At the HSE06 ΔSCF on r2SCAN+rVV10 geometries level, a C atom (bonded to 3 H and C; C-C 1.53 Å) of intact adsorbed Ru(EtCp)2 on amorphous HfO2 with 6.7 F per nm² (coverage 0.84 per nm²) (remark: its lab check passed, but had no case like this; one small patch, and a learned potential made the glass; the surface is metastable, as it has a lower form) shows a core-level C 1s binding energy (from the vacuum level of the adsorbate-free surface, calibrated to one measured line) of 290.31 eV.
According to HSE06 ΔSCF on r2SCAN+rVV10 geometries, a C atom (in C5H7CuO2; bonded to O and 2 C; one of 2 alike) of the adsorbed product of the step O-H* + Cu(acac)2 → O-Cu(acac)* + Hacac on hydroxylated α-cristobalite SiO2(101) (single silanols, 4.9 OH/nm²) (surface coverage 0.61 nm⁻²) (remark: its lab check passed, but had no case like this; the product may have lower forms) has a core-level C 1s binding energy (from the vacuum level of the adsorbate-free surface, calibrated to one measured line) of 293.16 eV.